Calculated properties

Calculations on GdYCBr2 (space group P3m1) with r2SCAN+rVV10 yield a hole mass (in the ab plane) of 1.2 m_e and a hole mass (along c) of 20 m_e.
Calculations on Ca2VO3(AsO4) (space group Cm, No. 8) with r²SCAN yield a hole mass (along b) of 2.8 m_e, a hole mass (at 5° from c) of 3.4 m_e and a hole mass (at 5° from the normal to the bc plane) of 10 m_e.
Calculations on La3AmO7 (space group Cmcm, No. 63) with r²SCAN yield a hole mass (along b) of 3.1 m_e, a hole mass (along a) of 4.0 m_e and a hole mass (along c) of 4.6 m_e.
Calculations on Mg2ScCr3S8 (space group R-3m, No. 166) with r²SCAN yield a hole mass (in the ab plane) of 2.8 m_e and a hole mass (along c) of 2.9 m_e.